Computed values

HSE06 on r²SCAN+rVV10 geometries gives wurtzite-structure AlN with 8.33% of its cation sites occupied by La (fully relaxed, single Al44La4N48 SQS) (remark: this method missed its lab check) a calculated band gap (counting any defect levels) of 4.23 eV. GGA-PBEsol predicts that wurtzite AlN with Sc on 16.7% of the cation sites ((0001) film at +2% biaxial strain, one quasi-random Al40Sc8N48 cell) (remark: the same calculation in HSE06 missed its lab check) has a calculated band gap (counting any defect levels) of 3.33 eV. HSE06 on r²SCAN+rVV10 geometries predicts that polar orthorhombic Hf0.25Zr0.75O2 with Ce substituting for 3.12% of the cations (fully relaxed, single Zr24Hf7CeO64 SQS) (remark: not checked against measurements) has a calculated band gap (counting any defect levels) of 4.04 eV. r²SCAN predicts that polar orthorhombic (Pca21) HfO2 with Sr on 3.12% of the cation sites and compensating vacancies on 1.56% of the O sites (clamped to the polar phase's (111) plane at +3% biaxial strain, in its own lowest orientation, one quasi-random Hf31SrO63 cell) (remark: not checked against measurements) has a calculated band gap (counting any defect levels) of 4.30 eV. LDA gives zinc blende Ga0.75Sc0.25N with La on 4.17% of the cation sites (stress-free, one quasi-random Ga34Sc12La2N48 cell) (remark: the same calculation in HSE06 missed its lab check) a calculated band gap (counting any defect levels) of 2.05 eV. HSE06 on r²SCAN+rVV10 geometries gives anatase TiO2 a calculated band gap of 3.69 eV. Experiment gives TiO2 (I41/amd) a band gap of 3.2 eV (anatase, bulk value). r²SCAN+rVV10 gives AlN with 33.3% cation-site Lu doping in the layered-hexagonal (h-BN-type) phase, layers held planar (film constrained in plane to the (0001) net of the wurtzite phase, equibiaxial strain +1%, alloy modeled by one Al32Lu16N48 SQS) (remark: the same calculation in HSE06 missed its lab check) a calculated band gap (counting any defect levels) of 1.76 eV. HSE06 on r²SCAN+rVV10 geometries gives polar orthorhombic (Pca21) HfO2 with Zr on 75% of the cation sites, with the dopants filling adjacent cation planes in turn, normal to the polar phase's b axis (stress-free, Zr24Hf8O64 cell) a calculated band gap (counting any defect levels) of 5.64 eV. HSE06 on r²SCAN+rVV10 geometries predicts that vacancy-compensated antipolar Pbca-HfO2 (12.5 cation% Y, 6.25 cation% Ge, 3.12% of O sites vacant) (fully relaxed, single Hf26Y4Ge2O62 SQS) (remark: not checked against measurements) has a calculated band gap (counting any defect levels) of 5.33 eV. HSE06 on r²SCAN+rVV10 geometries predicts that the tetragonal polymorph of HfO2 (P42/nmc) with carbon replacing 3.12% of the host cations (fully relaxed, single Hf31CO64 SQS) (remark: not checked against measurements; the tetragonal cell is distorted, and is tetragonal only on average) has a calculated band gap (counting any defect levels) of 6.10 eV. HSE gives polar orthorhombic (Pca21) ZrO2 with Ca on 3.12% of the cation sites, compensating vacancies on 1.56% of the O sites and uncompensated vacancies on 3.12% of the O sites (stress-free, one quasi-random Zr31CaO61 cell) (remark: not checked against measurements) a calculated band gap (counting any defect levels) of 2.15 eV. r²SCAN predicts that oxygen-deficient tetragonal HfO2 (P42/nmc), 1.56% of O sites vacant with no charge compensation (pseudomorphic to the polar phase's (001) plane biaxially strained by -2%, adopting its own minimum-energy orientation, Hf32O63 cell) (remark: not checked against measurements) has a calculated band gap (counting any defect levels) of 1.97 eV.